With GGA-PBE, we obtain for Au₂In₃Sb [R3m] (ε_biax = +1% in the (0001) plane) a density of states N(E) averaged over approximately EF ± 0.2 eV of 0.368 states/eV per atom and a mean in-plane normal stress in the tension-positive convention of 0.709 GPa.
With LDA, we obtain for Cu₂HfVO₄ [P4/mmm] (external pressure of 16 GPa) a density of states N(E) averaged over approximately EF ± 0.2 eV of 0.332 states/eV per atom, an electron spin polarization in an energy window around EF of 43.65 % and a largest on-site spin moment of 1.930 μ_B.
With GGA-PBE, we obtain for Co₂Ni₂Cu [R3m] ((0001) biaxial strain, ε∥ = +1.5%, ε⊥ = 0) a density of states N(E) averaged over approximately EF ± 0.2 eV of 1.064 states/eV per atom, an electron spin polarization in an energy window around EF of -68.87 % and a largest on-site spin moment of 1.671 μ_B.
With GGA-PBEsol, we obtain for Ti₂NbN₃ [P3̄m1] a density of states N(E) averaged over approximately EF ± 0.2 eV of 0.438 states/eV per atom.
With GGA-PBE, we obtain for B2 CoAl [Pm-3m] a density of states N(E) averaged over approximately EF ± 0.2 eV of 0.452 states/eV per atom, a Fermi-surface average of vF of 3.060 10⁵ m/s and a largest on-site spin moment of 0.000 μ_B.
Calculations on TiMo [R3̄m] with GGA-PBE yield a density of states N(E) averaged over approximately EF ± 0.2 eV of 1.307 states/eV per atom, a Fermi-surface average of vF of 3.995 10⁵ m/s and a relative total energy (Pmm2 phase taken as zero) of 259.8 meV per atom.
With r²SCAN, we obtain for HfTa2Nb2C5 [R-3m] (-4.5% biaxial strain in the (0001) plane) a density of states N(E) averaged over approximately EF ± 0.2 eV of 0.291 states/eV per atom.
Calculations on a sheet of SnHgTeSe (+1.5% uniaxial strain in its plane, at right angles to a shortest lattice vector) with LDA (remark: doubtful: the k-mesh, or the interpolation on it, may be too coarse) yield a density of states N(E) averaged over approximately EF ± 0.2 eV of 0.358 states/eV per atom.